Computed values

crystal	symmetry	theory	bulk modulus [GPa]
TiSi5C6	P3m1	PBEsol	211